Calculations on W16O43Cl10 (P2, #3) with r2SCAN yield a net magnetization of 0.0 μB per atom.
With r2SCAN+U+rVV10, we obtain for double perovskite cesium sodium iron chloride (Fm-3m, #225) a net magnetization of 0.0 μB per atom.
Calculations on Rb2ReCl6 (Fm-3m, #225) with r2SCAN+rVV10 yield a net magnetization of 0.0 μB per atom.
Calculations on double perovskite Ba2CaTeO6 with r2SCAN yield a net magnetization of 0.0 μB per atom.
Calculations on Cs3NiO2 (P42/mnm) with PBE yield a net magnetization of 0.2 μB per atom.
With r2SCAN+U, we obtain for Ni7O8 (C2/m, #12) (remark: the magnetic order is undecided) a net magnetization of 0.1 μB per atom.
With PBE, we obtain for MnVF5 (C2/c, #15) a net magnetization of 0.0 μB per atom.
Calculations on Na2UF6 (Immm, #71) with r2SCAN+U yield a net magnetization of 0.0 μB per atom.
With PBE, we obtain for CsRbTe (P4/nmm, #129) a net magnetization of 0.0 μB per atom.
Calculations on FeRh3O6 (R3, #146) with r2SCAN+U yield a net magnetization of 0.0 μB per atom.
With r2SCAN+rVV10, we obtain for Cs2O (Pnma) a net magnetization of 0.0 μB per atom.
With r2SCAN, we obtain for NiVO(PO4) (C2/c, #15) a net magnetization of 0.5 μB per atom.